First-principles data

With r2SCAN+U, we obtain for CaY6Mn5O18 (P21) a rigidity modulus of 69 GPa and an E of 181 GPa. Calculations on CdGeN₂ (No. 33) with r2SCAN+rVV10 yield a rigidity modulus of 75 GPa and an E of 195 GPa.